Simulation summary

formula  functional  remark  electron barrier [eV]  hole barrier [eV]
ScAg on SiGe(001)  r2SCAN with HSE06 band edges  this method failed its lab check  0.33  0.70
a-Hf0.7Sr0.3O1.7/SiGe  r2SCAN with hybrid band edges  a learned potential made the glass; this method failed its lab check  2.19  2.999
orthorhombic Bi2TeO5(100) contacted by orthorhombic RuB2(110)  r2SCAN+rVV10 with HSE06 band edges  this method failed a lab check: a barrier's change between two metals on one substrate  0.82  2.26
zircon-type CaCrO4(101) contacted by cubic YPd3(110)  r2SCAN+rVV10 with HSE06 band edges  this method failed a lab check: a barrier's change between two metals on one substrate  0.24  3.32
Au2Ga on InAs(001)  r2SCAN with HSE06 band edges  this method failed its lab check  -0.26  0.51
MoSi2/GaSb(001) Schottky contact  r2SCAN with HSE06 band edges  this method failed a lab check: a barrier's change between two contacts on one III–V crystal; this method failed a lab check: a barrier's change between two nitrides or other such compounds on Si or Ge  0.52  0.02
cubic AlP(110) contacted by cubic TbHg(110)  r2SCAN+rVV10 with HSE06 band edges  this method failed a lab check: a barrier's change between two metals on one substrate; 4f levels left out  0.44  1.82
cubic CaS(100) contacted by TiSi2(010) [Cmcm]  r2SCAN+rVV10 with HSE06 band edges  this method failed a lab check: a barrier's change between two metals on one substrate  0.85  2.54